cubic vanadium trifluoride (VF₃) in Pm3̄m; DFT-r2SCAN; magnetisation: 0.41 T; size of the spin polarisation at Fermi level: 100 %; lead of parallel spins over the best other order: 25 meV per magnetic atom
orthorhombic Fe₄O₅ in Cmcm; r2SCAN+U; magnetisation: 0.26 T
tetragonal CoSbO₄ in I4₁md; r2SCAN+U; magnetisation: 0.00 T
cubic Ba₂InOsO₆ in Fm3̄m; DFT-r2SCAN; magnetisation: 0.00 T